Computed values

Task: estimate the PET-MAD-S 1.6 (machine-learned potential) result for the KHgTlTe(110) surface in F-43m, no. 216 (5.7 Å thin film) (remark: doubtful: the cells may differ in a second way, such as a distortion that only some of them made, so their differences needn't come from the stated change).
Answer: surface energy σ 0.2 J m-2

Q: What does r2SCAN give for the Mg3Y3Cu2Ga(10-10) surface in P-62m, no. 189 (12.9 Å thin film)?
A: The surface energy σ is 1.3 J m-2.

Task: estimate the TM result for the (010) surface of Sc3BiS6 in P21/m (3.8 Å film) (remark: doubtful: it includes the strain energy of another functional's geometry).
Answer: surface energy σ 0.5 J m-2

Q: What does HSE06 give for the ordered AlAs0.6Sb0.4(100) surface in Imm2, no. 44 (8.3 Å thin film)?
A: The surface energy σ is 0.7 J m-2.

Task: estimate the PET-OMAD-S (machine-learned potential) result for the BaIr2Sn2(010) surface in Fddd, no. 70 (11.5 Å thin film).
Answer: surface energy σ 1.1 J m-2

Task: estimate the BLYP result for the MgLa3Al(001) surface in Cmcm, no. 63 (5.4 Å thin film) (remark: doubtful: it includes the strain energy of another functional's geometry).
Answer: surface energy σ 0.7 J m-2

Q: What does HSE06 give for the (110) surface of Ti8C3N2 in C2/m (15.4 Å film) (remark: doubtful: it includes the strain energy of another functional's geometry)?
A: The surface energy σ is 2.6 J m-2.

Task: estimate the PET-MAD-S 1.6 (machine-learned potential) result for the BaSrRhGe(11-20) surface in R3m, no. 160 (4.3 Å thin film).
Answer: surface energy σ 0.6 J m-2

Q: What does r2SCAN give for the ordered Mg0.2Cd0.6Hg0.2Te(010) surface in Cm, no. 8 (9.2 Å thin film)?
A: The surface energy σ is 0.3 J m-2.

Task: estimate the BEEF-vdW result for the (101) surface of BaScAs in P4/nmm (15.9 Å film) (remark: doubtful: it includes the strain energy of another functional's geometry).
Answer: surface energy σ 0.8 J m-2

Q: What does PBEsol give for the Pt2B(010) surface in Fddd, no. 70 (10.7 Å thin film)?
A: The surface energy σ is 1.7 J m-2.

Task: estimate the PET-MAD-S 1.6 (machine-learned potential) result for the Sc4PtCu2Al(11-20) surface in R-3m, no. 166 (4.6 Å thin film).
Answer: surface energy σ 1.3 J m-2

Q: What does r2SCAN give for the (11-20) surface of Pb4SnS5 in R-3m (4.2 Å film) (remark: doubtful: it includes the strain energy of another functional's geometry)?
A: The surface energy σ is 0.2 J m-2.

Q: What does HSE12s give for the Ca2LaIr(100) surface in Pnma, no. 62 (11.3 Å thin film) (remark: doubtful: it includes the strain energy of another functional's geometry)?
A: The surface energy σ is 0.8 J m-2.

Q: What does HSE06 give for the Ba3Pd4Zn4(001) surface in I-43m, no. 217 (7.9 Å thin film) (remark: doubtful: it includes the strain energy of another functional's geometry)?
A: The surface energy σ is 0.8 J m-2.

Task: estimate the HSE12 result for the Ag2Zn8Ga(100) surface in C2/m, no. 12 (6.7 Å thin film) (remark: doubtful: it includes the strain energy of another functional's geometry).
Answer: surface energy σ 0.9 J m-2

Task: estimate the MS-PBEl result for the TaNb2(001) surface in I4/mmm, no. 139 (4.9 Å thin film) (remark: doubtful: it includes the strain energy of another functional's geometry).
Answer: surface energy σ 2.3 J m-2

Task: estimate the PBEsol result for the YCo4Sn2Ge4(001) surface in I-42m, no. 121 (8.3 Å thin film).
Answer: surface energy σ 1.4 J m-2

Task: estimate the r²SCAN-L result for the AgIn5(010) surface in Cmmm, no. 65 (13.1 Å thin film) (remark: doubtful: it includes the strain energy of another functional's geometry).
Answer: surface energy σ 0.3 J m-2

Task: estimate the r²SCAN+rVV10 result for the Rb2NaMnO4(010) surface in P21/m, no. 11 (14.9 Å thin film) (remark: doubtful: it includes the strain energy of another functional's geometry).
Answer: surface energy σ 0.5 J m-2

Q: What does r2SCAN give for the Pd8Au2Te(110) surface in C2/m, no. 12 (7.8 Å thin film)?
A: The surface energy σ is 1.5 J m-2.

Task: estimate the r²SCAN+rVV10 result for the Mg2AuSn(110) surface in P4/mmm, no. 123 (6.9 Å thin film) (remark: doubtful: it includes the strain energy of another functional's geometry).
Answer: surface energy σ 0.9 J m-2

Task: estimate the r2SCAN result for the (010) surface of Sc6Sb5Te in C2/m (12.3 Å film).
Answer: surface energy σ 1.2 J m-2

Q: What does HSE06 give for the (110) surface of La3InGe in Fmmm (11.6 Å film) (remark: doubtful: it includes the strain energy of another functional's geometry)?
A: The surface energy σ is 1.1 J m-2.

Q: What does r2SCAN give for the ScCoH3(100) surface in Cmcm, no. 63 (6.9 Å thin film)?
A: The surface energy σ is 1.7 J m-2.

Q: What does PBEsol give for the (001) surface of YbNiGa in Pnma (14.7 Å film)?
A: The surface energy σ is 1.5 J m-2.

Task: estimate the r2SCAN result for the Nb2Co3Ag(010) surface in Ama2, no. 40 (12.4 Å thin film).
Answer: surface energy σ 2.2 J m-2

Q: What does r2SCAN give for the V7Si(100) surface in I4/mmm, no. 139 (4.2 Å thin film)?
A: The surface energy σ is 2.5 J m-2.

Q: What does PET-MAD-S 1.6 (machine-learned potential) give for the Cs2KIrH6(110) surface in Fm-3m, no. 225 (6.2 Å thin film)?
A: The surface energy σ is 0.3 J m-2.

Task: estimate the HISS result for the (0001) surface of Ta3Mo4 in R-3m (6.5 Å film) (remark: doubtful: it includes the strain energy of another functional's geometry).
Answer: surface energy σ 4.2 J m-2

Task: estimate the N12 result for the Ir3Se2Te4(110) surface in C2/m, no. 12 (11.6 Å thin film) (remark: doubtful: it includes the strain energy of another functional's geometry).
Answer: surface energy σ 1.0 J m-2

Q: What does HSE12 give for the (100) surface of MnCoGa in I4mm (7.4 Å film) (remark: doubtful: it includes the strain energy of another functional's geometry)?
A: The surface energy σ is 1.7 J m-2.